[DFT-r2SCAN] low-density non-crystalline InGaZnO4 (mass density 4.75 g/cm³), O atom (bonded to 2 In and 1 Zn at 1.84 to 2.05 Å), undefected host, quenched structure no. 1 (remark: such values missed their lab check; a learned potential made the glass): ¹⁷O quadrupole coupling constant (C_Q) = 4.09 MHz, electric field gradient asymmetry parameter = 0.45